First-principles data

hexagonal Mg$_{3}$Y$_{2}$Cu (space group No. 194), (10$\bar{1}$0) face, film thickness 15.2 Å
functional: r²SCAN+SOC
density of states within about 0.2 eV of the Fermi level: 0.837 states/eV per atom

tetragonal Ru$_{2}$Al$_{3}$ (space group No. 139)
functional: PBEsol+DMFT
largest lasting moment of a d shell in the paramagnet: 0.027 μB
largest instantaneous moment of a d shell: 1.364 μB

W3ReSe8 (space group Imm2), S-for-Se substitution (site 4 of 4), substitution level 1/16
functional: rVV10
density of states within about 0.4 eV of the Fermi level: 0.203 states/eV per atom

monoclinic TiV$_{2}$WSi$_{2}$ (space group No. 6)
functional: PET-OMAD-S (machine-learned potential)
shear modulus (Hill average): 52.87 GPa
Young's modulus (Hill average): 144.2 GPa
Poisson's ratio (Hill average): 0.364
longitudinal speed of sound in a polycrystal: 5.615 km/s
transverse speed of sound in a polycrystal: 2.598 km/s
elastic Debye temperature: 363.5 K

trigonal Co$_{2}$AlSi$_{2}$ (space group No. 164), Na at the Si position, x_Na = 16.7%
functional: DFT (r2SCAN)
density of states within about 0.4 eV of the Fermi level: 0.547 states/eV per atom

tetragonal Ta$_{4}$In (space group No. 87), (001) face, film thickness 6.9 Å
functional: WC
remark: doubtful: it includes the strain energy of another functional's geometry
surface energy: 2.49 J/m2

rhombohedral Zr$_{3}$NbC$_{2}$N$_{2}$ (space group No. 166)
functional: MACE-MPA-0 (machine-learned potential)
lowest optical phonon at the zone centre (negative if imaginary): 110.7 cm⁻¹

Nb4WMo3 (space group P4/mmm), Cr substituting for Mo (site 1 of 2), 1 in 12
functional: r²SCAN+rVV10
density of states within about 0.4 eV of the Fermi level: 0.701 states/eV per atom

CsSrN9 (space group C2/c), S substituting for N (site 2 of 5), 1 in 36
functional: DFT (r2SCAN)
net spin moment of the cell: 1 μB
largest spin moment on one atom: 0.215 μB

MnFePdNi (space group P3m1), Pt substituting for Ni, 25% Pt
functional: DFT (r2SCAN)
remark: doubtful
net spin moment of the cell: 28.93 μB

monoclinic Cs$_{2}$Cd$_{2}$OSe$_{2}$ (space group No. 12), (010) face, film thickness 4.3 Å
functional: HISS+SOC
ionization potential: 3.72 eV

triclinic ordered Si$_{0.5}$Ge$_{1.5}$N$_{2}$O (space group No. 1), neutral O vacancy (next to 2 Ge), 30-atom supercell, referenced to the pure elements
functional: SevenNet-0+D3(BJ) (machine-learned potential)
formation energy: 3.81 eV

tetragonal Ba$_{2}$La$_{4}$Sb$_{3}$O$_{2}$ (space group No. 139), (101) face, film thickness 14.5 Å
functional: DFT (r2SCAN)
surface energy: 0.75 J/m2

SrCa6Mg2 (space group P4/mmm), Y substituting for Ca (site 2 of 3), 1 in 24
functional: optPBE-vdW
density of states within about 0.4 eV of the Fermi level: 1.196 states/eV per atom

triclinic BaSr$_{2}$CrF$_{8}$ (space group No. 2), (110) face, film thickness 7.1 Å
functional: HISS
remark: doubtful: it includes the strain energy of another functional's geometry
surface energy: 0.31 J/m2

tetragonal Pd$_{7}$AgSe$_{2}$ (space group No. 139)
functional: DFT (r2SCAN)
density of states within about 0.4 eV of the Fermi level: 0.610 states/eV per atom

tetragonal MnPd$_{12}$Sb$_{3}$ (space group No. 123), neutral Sb vacancy (site 2 of 2), 32-atom supercell, referenced to the pure elements
functional: mBEEF
remark: doubtful: it includes the strain energy of another functional's geometry
formation energy: 2.67 eV

monoclinic Ag$_{3}$AuSb$_{4}$Te$_{4}$ (space group No. 8)
functional: DFT (PBEsol)
formation energy: 0.00 eV/atom

ZrPd5As (space group P4/mmm)
functional: DFT (r2SCAN)
density of states within about 0.4 eV of the Fermi level: 0.352 states/eV per atom

alpha-TiAu, Pt at the Ti position, substitution level 1/16
functional: DFT (r2SCAN)
lattice constant a: 3.330 Å
lattice constant c: 6.072 Å
mean distance from the doped site to its 14 nearest neighbours: 3.011 Å
change in volume per atom: 0.029 %

monoclinic CsRbHOCl (space group No. 8)
functional: MACE-MPA-0 (machine-learned potential)
remark: doubtful; without LO-TO splitting
highest zone-center phonon: 3677 cm-1

orthorhombic CuGeO$_{3}$ (space group No. 51), Pt at the Cu position, substitution level 1/6
functional: r²SCAN+rVV10
remark: not the ground state
net spin moment of the cell: 5 μB
largest spin moment on one atom: 0.719 μB

6R-TaSe2 (space group R3m), I substituting for Se (site 3 of 4), 1 in 16
functional: DFT-LDA
density of states within about 0.4 eV of the Fermi level: 0.470 states/eV per atom

tetragonal Ba$_{2}$HoTaO$_{6}$ (space group No. 87)
functional: CHGNet 0.3.0 (machine-learned potential)
remark: doubtful
volume: 15.4 Å³/atom

monoclinic SnSi$_{10}$C (space group No. 6), Al at the Si position (site 10 of 10), substitution level 1/40
functional: AM05
remark: doubtful: it includes the strain energy of another functional's geometry
substitution energy: 0.96 eV

TiZrHfS3Se3 (space group R3, #146)
functional: MS2
hole mass (harmonic mean over directions): 0.279 m_e

orthorhombic Fr$_{2}$PtTe$_{2}$ (space group No. 71), neutral interstitial Fr, 35-atom supercell, referenced to the pure elements
functional: DFT (PBEsol)
formation energy: 1.85 eV

tetragonal Ca$_{2}$Cu$_{3}$ZnGe$_{4}$ (space group No. 115), neutral Ca vacancy, 30-atom supercell
functional: DFT (PBEsol)
density of states within about 0.4 eV of the Fermi level: 0.356 states/eV per atom

rhombohedral NaBa$_{3}$IrO$_{6}$ (space group No. 167), neutral Ba vacancy, 44-atom supercell
functional: DFT (r2SCAN)
mean outward shift of the defect site's first shell of neighbours: 0.122 Å
largest shift of a host atom: 0.173 Å

rhombohedral Hf$_{2}$TaS$_{3}$Se$_{3}$ (space group No. 146), free-standing 2D crystal, 1-layer-thick film
functional: HSE06+D3(BJ)
remark: doubtful
work function: 4.94 eV

SnAg2BeS4 (space group I-42m)
functional: PET-OMat-S (machine-learned potential)
shear modulus (Hill average): 23.66 GPa
Young's modulus (Hill average): 62.65 GPa
elastic constant C11: 74.43 GPa
elastic constant C12: 50.70 GPa
elastic constant C13: 48.38 GPa
elastic constant C33: 92.03 GPa

orthorhombic Sc$_{5}$SbSe$_{4}$ (space group No. 71), (100) face, film thickness 11.0 Å
functional: DFT (PBEsol)
density of states within about 0.2 eV of the Fermi level: 0.613 states/eV per atom